Calculated properties

At the DFT (PBEsol) level, InGa4Bi (space group #191) shows a lattice parameter a of 4.785 angstrom, a lattice constant c of 6.628 angstrom, a crystallographic density Dx of 7.617 g/cm3, a mean nearest-neighbour distance of 2.916 angstrom and a minimum distance between any two atoms of 2.762 angstrom.